DFT results

[hybrid DFT (HSE06)] barium molybdate(VI) (No. 12), (010) surface, terminated by 2 O (out of MoO2) over Mo (out of MoO2) and Ba, from the bulk band edges: ionization potential (IP) = 8.54 eV
[hybrid DFT (HSE06)] monoclinic zirconium oxide (No. 14), yttrium replacing zirconium complexed with nitrogen replacing oxygen (remark: N_O–Y_Zr(+6) has rearranged away from the named sites; the host may rearrange around N_O–Y_Zr(+6); N_O–Y_Zr(+6) may not be converged): μ_spin(q = +6) = 0 Bohr magnetons
[DFT (r2SCAN)] behierite (tantalum orthoborate), (112) surface, terminated by O over O and TaB: Δz of surface O (positive away from the slab center) = -0.03 Å
[hybrid DFT (HSE06)] rhombohedral antimony(III) iodide (0001) (No. 148), terminated by 3 I over 2 Sb, from the bulk band edges: EA = 3.78 eV
[r2SCAN+rVV10 with HSE06 band edges] SiSe2 (P21/c), Mn on Si's site, site 4e at 0.12 0.06 0.12: (+/0) defect level above the top of the valence band = 0.15 eV, (+/0) defect level below the bottom of the conduction band = 3.09 eV, (0/-) defect level above the top of the valence band = 1.32 eV, (0/-) defect level below the bottom of the conduction band = 1.92 eV, (-/2-) defect level above the top of the valence band = 2.44 eV, (-/2-) defect level below the bottom of the conduction band = 0.80 eV
[r2SCAN with HSE06 band edges] strontium yttrate (No. 62), zirconium replacing yttrium, Wyckoff position 4c at (0.08, 0.25, 0.89) (remark: further charges may be stable): number of unpaired electrons per defect of charge +1 = 0.00, number of unpaired electrons per defect of charge 0 = 1
[r2SCAN+U] ZnNiP4O12 (001) (No. 15), terminated by 2 O over O, from the bulk band edges: EA = 4.88 eV
[r2SCAN+rVV10] lanthanum arsenide (La4As3) (No. 166): mean atomic volume = 32.3 A^3/atom
[DFT (r2SCAN)] monoclinic calcium ferrate(IV): net magnetic moment μ = 0.00 μB/atom
[r2SCAN+rVV10] C18H12F4MnN2O6 (No. 2): energy per unit area required to peel a layer from the bulk = 15.6 meV/Å², exfoliation energy E_exf = 49 meV/atom, monolayer E_vac − E_VBM = 4.38 eV, monolayer electron affinity = 3.57 eV
[DFT (r2SCAN)] calcium tin oxide (121) (No. 74), terminated by 2 O over O: Δz of surface O (positive away from the slab center) = -0.12 Å
[r2SCAN+rVV10] Nb2PdSe2S4 (20-1) (No. 12), terminated by S over Se: Δz of surface S (positive away from the slab center) = 0.02 Å